Simulation summary

AM05 gives TiSiO4 (space group I-4m2, #119) (remark: doubtful) an orientationally averaged effective hole mass (harmonic average) of 4.183 m₀. optB88-vdW predicts that PbSn3Au2Sr3 (space group P1, #1) (P1-ordered, unlike-pair fraction 50%) (remark: doubtful: it includes the strain energy of another functional's geometry) has an energy measured from that of the Cm ordering with an unlike-pair fraction of 33% of -4.670 meV/atom. DFT (PBEsol) gives HfTa2Se4 (space group C2/m) an a of 14.17 Å, a length of lattice vector b of 3.410 Å, a c of 6.308 Å, a density of 10.20 g/cm^3, an avg. NN distance r_NN of 2.613 Å and a cell angle beta (conventional cell) of 113.8 deg. HSE06 hybrid DFT gives InHfSc2 (space group P4/mmm, #123) a K_0 of 78 GPa. r2SCAN meta-GGA gives V2TiHfSi4 (space group Pmmm, #47) a ΔH_f of -0.36 eV/atom. DFT (PBEsol) gives Al3Rh4Mg (space group I4/mmm, #139) a volume of 13.4 A^3/atom. HSE06+D3 gives Mo2WS2Se4 (space group Cm, #8) a volume of 19.4 A^3/atom. DFT-LDA predicts that Ga4NP2As (space group Pmm2, #25) has a ΔH_f of -0.32 eV/atom. HISS predicts that Y3Si2C2 (space group I4/mmm, #139) (keeping the U3Si2C2 lattice) (remark: doubtful: it relaxed to a cell whose proportions differ from the given one's by over 8%) has a computed E_gap of 0.00 eV. r2SCAN+D3(BJ) gives LaSeCl (space group Pmmn, #59) (keeping the YSeCl lattice) an avg. NN distance r_NN of 2.836 Å and a mean distance between the lanthanum site and the 6 closest atoms of 2.888 Å. TPSS predicts that NbC (space group P6_3/mmc, #194) has a density of electronic states g(E) within roughly 0.4 eV on either side of the Fermi level of 0.386 states/eV per atom. r2SCAN+rVV10 predicts that C20H10N4O2 (space group P-1, #2) (3 GPa) has a m_e* of 1.34 m₀.